{"compound": "ordered GaTe0.5S0.5", "space_group": "P63mc", "system": "free-standing 2D crystal, 1 layer", "method": "GW (G0W0@r²SCAN)", "calculated energy band gap [eV]": 2.58}
{"compound": "Ta2RuN3", "space_group": "P-62m", "method": "WC", "calculated energy band gap [eV]": 0.00}
{"compound": "V2Ru2Ga", "space_group": "Cmcm", "system": "(001) surface, 8.3 Å film", "method": "hybrid DFT (HSE06)", "calculated energy band gap [eV]": 0.00}
{"compound": "(0 0 1) InSeO3F surface", "space_group": "P-1", "system": "13.0 Å film", "method": "hybrid DFT (HSE06)", "calculated energy band gap [eV]": 4.58}